## Ni₅PtCoFe₅ in Cm
BEEF-vdW results
remark: doubtful: it includes the strain energy of another functional's geometry
energy of mixing ΔE_mix (reference states: Fe₅Pt₂Ni₅ and Fe₅Co₂Ni₅, both in space group C2/m): -0.755 meV/atom